Simulation summary

D019 Co3W, +2.4% biaxial strain in the (0001) plane, other dimensions held
functional: PBEsol
mean distance to the closest neighbouring atom: 2.501 Å
distance from cobalt to the closest atom in its first coordination shell: 2.489 Å
distance from cobalt to the furthest atom in its first coordination sphere: 2.655 Å

Ge2Bi2Te5 [Cm, no. 8]
functional: MACE-MPA-0 (machine-learned potential)
volume: 33.7 A^3/atom

C12H4N2Te2 [P-1, no. 2]
functional: rVV10
remark: without LO-TO splitting
ω_max(Γ): 3170 cm-1

Co2Ru3 [I4/mmm, no. 139], +1.2% uniaxial strain along [001]
functional: PBEsol
avg. transverse strain εT: -0.384 %

La4Bi3Te [Fmmm]
functional: r2SCAN
volume: 36.2 A^3/atom

Sc4ZrS [C2/c], at 2 GPa
functional: BEEF-vdW
calculated band gap: 0.00 eV

Na3Ba3Sb2Bi [P-62m, no. 189]
functional: HSE06
cell length a: 8.564 Å
cell length c: 5.080 Å
mass density: 4.804 g cm⁻³
mean distance to the closest neighbouring atom: 3.397 Å
distance from bismuth to the closest atom in its first coordination shell: 3.286 Å
distance from bismuth to the furthest atom in its first coordination sphere: 3.604 Å

In2MgSe2Te2 [C2, no. 5]
functional: SevenNet-0 (machine-learned potential)
shear modulus (VRH average): 10.72 GPa
VRH Young's modulus: 27.86 GPa
isotropic Poisson ratio (VRH): 0.299
longitudinal wave speed cL in a polycrystal: 2.795 km s⁻¹
vt (polycrystal): 1.496 km s⁻¹
Debye temperature from elastic constants: 155.0 K

GaFe [Pm-3m, no. 221]
functional: PBEsol
mass density: 8.802 g cm⁻³
mean distance to the closest neighbouring atom: 2.487 Å
cell length a: 2.872 Å
mean bond length between the Ga site and its 2 nearest neighbours: 2.487 Å

GeAs2O7 [P63/m, no. 176]
functional: HSE06
mass density: 4.018 g cm⁻³
mean distance to the closest neighbouring atom: 1.697 Å
cell length a: 4.975 Å
cell length c: 12.90 Å
mean bond length between the Ge site and its 6 nearest neighbours: 1.876 Å

C4H3ClN2 [P21/c]
functional: HSE06+D3(BJ)
calculated Eg^dir: 4.778 eV

Ga6InN4As3 [R3m, no. 160], -0.5% biaxial strain in the (0001) plane
functional: optPBE-vdW
density of states within about 0.4 eV of the Fermi energy: 0.110 states/eV per atom

CeNF [R-3m, no. 166]
functional: SevenNet-0 (machine-learned potential)
shear modulus (VRH average): 51.19 GPa
VRH Young's modulus: 134.6 GPa
elastic constant C11: 201.5 GPa
elastic constant C12: 99.25 GPa
elastic constant C13: 79.64 GPa
elastic constant C33: 176.7 GPa

W5Nb4 [P-3m1, no. 164]
functional: r2SCAN
density of states within about 0.2 eV of the Fermi energy: 0.544 states/eV per atom
shear modulus (VRH average): 92.42 GPa
VRH Young's modulus: 246.7 GPa
elastic constant C11: 366.8 GPa
elastic constant C12: 194.2 GPa
elastic constant C13: 189.7 GPa

YAgS2 [Amm2, no. 38]
functional: PBEsol
conduction-band effective mass: 0.48 m_e

Cu7Co [P2/m, no. 10]
functional: BEEF-vdW
remark: doubtful: it includes the strain energy of another functional's geometry
formation energy from the elements: 0.10 eV per atom